Simulation summary

At the PBE+D3(BJ) level, trigonal TiSn2S6 [P-3m1, #164] (on the lattice of TiSn2Se6) shows an average nearest-neighbor distance of 2.571 angstrom and a mean bond length between the S site and its 3 nearest neighbours of 2.571 angstrom. According to PBE, orthorhombic Zr2TiC3 [Immm, #71] (on the lattice of Nb2TiC3) has an average nearest-neighbor distance of 2.190 angstrom and a mean bond length between the Zr site and its 6 nearest neighbours of 2.235 angstrom. According to PBE+D3(BJ), GaSb3Se3Te3 [Cm] (on the lattice of ScSb3Se3Te3) has an average nearest-neighbor distance of 2.665 angstrom and a mean bond length between the Ga site and its 5 nearest neighbours of 2.770 angstrom. At the r²SCAN level, tetragonal Ba2AlTaO6 [P4/mmm, #123] (+1.8% shear strain between [100] and [001]) shows an average nearest-neighbor distance of 2.130 angstrom, a minimum distance from Al to its nearest neighbors of 2.003 angstrom and a longest Al bond length in the first coordination shell of 2.032 angstrom. According to rev-vdW-DF2, hexagonal MoVS4 [P-6m2, #187] (on the lattice of MoVSe4) has an average nearest-neighbor distance of 2.425 angstrom and a mean bond length between the S site and its 3 nearest neighbours of 2.425 angstrom. According to r²SCAN, monoclinic TiSi3O8 [C2/m, #12] (on the lattice of GeSi3O8) has an average nearest-neighbor distance of 1.770 angstrom and a mean bond length between the Ti site and its 6 nearest neighbours of 1.908 angstrom. According to PBEsol, a 2D form of Co2AsI has an average nearest-neighbor distance of 2.316 angstrom, a thickness t measured between outermost atomic centres of 2.897 angstrom, a unit-cell parameter a of 3.733 angstrom and a mean bond length between the Co site and its 8 nearest neighbours of 2.503 angstrom. At the r²SCAN level, cubic Rb2KAsF6 [Fm-3m, #225] (on the lattice of Rb2KInF6) shows an average nearest-neighbor distance of 2.334 angstrom and a mean bond length between the As site and its 6 nearest neighbours of 2.052 angstrom. According to PBEsol, monoclinic Pb4MnS2Te3 [C2/m, #12] (+3% biaxial strain in the (001) plane, other dimensions held) has an average nearest-neighbor distance of 2.800 angstrom, a minimum distance from Mn to its nearest neighbors of 2.537 angstrom and a longest Mn bond length in the first coordination shell of 3.163 angstrom. At the PBEsol level, rhombohedral MgSiAs2 [R-3m, #166] (+3% biaxial strain in the (0001) plane, other dimensions held) shows an average nearest-neighbor distance of 2.646 angstrom, a minimum distance from Mg to its nearest neighbors of 2.853 angstrom and a longest Mg bond length in the first coordination shell of 2.853 angstrom. According to PBE+D3(BJ), monoclinic Ta2Mo2S5Se3 [Pm, #6] (+1% biaxial strain in the (001) plane, other dimensions held) has an average nearest-neighbor distance of 2.461 angstrom, a minimum distance from Mo to its nearest neighbors of 2.420 angstrom and a longest Mo bond length in the first coordination shell of 2.559 angstrom. According to r²SCAN, a 2D form of HfPtS2Se2 (+0.8% biaxial strain in its plane) has an average nearest-neighbor distance of 2.479 angstrom, a thickness t measured between outermost atomic centres of 3.142 angstrom, a minimum distance from Pt to its nearest neighbors of 2.423 angstrom and a longest Pt bond length in the first coordination shell of 2.537 angstrom. At the PBEsol level, monoclinic K2CoI4 [P21/m, #11] (+1.6% biaxial strain in the (001) plane, other dimensions held) shows an average nearest-neighbor distance of 2.826 angstrom, a minimum distance from Co to its nearest neighbors of 2.538 angstrom and a longest Co bond length in the first coordination shell of 2.545 angstrom. According to r²SCAN, Hf2ZrWC4 [C2/m] (-1.5% biaxial strain in the (100) plane, other dimensions held) has an average nearest-neighbor distance of 2.230 angstrom, a minimum distance from Zr to its nearest neighbors of 2.279 angstrom and a longest Zr bond length in the first coordination shell of 2.283 angstrom. At the PBE level, hexagonal La2O3 (+2% uniaxial strain along [0001], other dimensions held) shows an average nearest-neighbor distance of 2.450 angstrom, a minimum distance from La to its nearest neighbors of 2.371 angstrom and a longest La bond length in the first coordination shell of 2.762 angstrom. At the PBEsol level, monoclinic W2MoSi6 [C2/m, #12] (+1% biaxial strain in the (001) plane, other dimensions held) shows an average nearest-neighbor distance of 2.599 angstrom, a minimum distance from W to its nearest neighbors of 2.609 angstrom and a longest W bond length in the first coordination shell of 2.638 angstrom.